SrZnFeP2O8 (P-1) by r²SCAN+U (remark: without scattering by spins) → lattice thermal conductivity along a at 300 K by the Boltzmann equation in r2SCAN+U 2.52 W/(m K), lattice thermal conductivity along b at 300 K by the Boltzmann equation in r2SCAN+U 2.31 W/(m K), lattice thermal conductivity along c at 300 K by the Boltzmann equation in r2SCAN+U 2.21 W/(m K), lattice thermal conductivity in its best direction at 300 K by the Boltzmann equation in r2SCAN+U 2.57 W/(m K), mean lattice thermal conductivity with one isotope of each element at 300 K by the Boltzmann equation in r2SCAN+U 2.33 W/(m K)
Sr3SbBO3 (P63/mmc) by r²SCAN+rVV10 → density 4.41 g/cm³, energy above competing phases -52 meV/atom, cohesive energy 5.55 eV/atom
FeNi2SbO6 (R3) by Boltzmann equation in r²SCAN+U → share of the lattice thermal conductivity that is tunnelling between modes at 300 K by the Boltzmann equation in r2SCAN+U 1.65 %, mean width of the phonons, as a share of their frequency, at 300 K by the Boltzmann equation in r2SCAN+U 1.33 %
CuSc5S8 (F-43m) by QSGW with the vertex → band gap by QSGW with the vertex 2.22 eV, least direct gap by QSGW with the vertex 2.22 eV
CsSO3F (P21/c) by HSE06 → computed band gap 7.60 eV
Sc2NiS (R-3m) by r²SCAN, from the Fermi surface → mean plasma frequency 3.09 eV
PtNbGe (Pnma) by r2SCAN → rise of the highest Raman-active line for 1% of linear compression 14.5 cm⁻¹
(101) Mo5Ge3 surface (I4/mcm) by r2SCAN → surface energy 1.83 J/m2
Ta2AgTe4 (Pm) by r²SCAN+rVV10 → volume 25.7 Å³/atom
wurtzite-stannite Cu2HgGeS4 (Pmn21), (010) surface by r2SCAN → surface energy 0.23 J/m2
Cd3Mg2TeS4 (I-4m2) by Boltzmann equation in r²SCAN → share of the lattice thermal conductivity that is tunnelling between modes at 300 K by the Boltzmann equation in r2SCAN 2.20 %, ratio of the best direction's lattice thermal conductivity to the worst's at 300 K by the Boltzmann equation in r2SCAN 2.55, lattice thermal conductivity in its worst direction at 300 K by the Boltzmann equation in r2SCAN 2.24 W/(m K), mean width of the phonons, as a share of their frequency, at 300 K by the Boltzmann equation in r2SCAN 1.76 %, mean lattice thermal conductivity at 300 K by the Boltzmann equation in r2SCAN 4.54 W/(m K)
(310) Mo8W2Nb surface (C2/m) by r2SCAN → work function 4.06 eV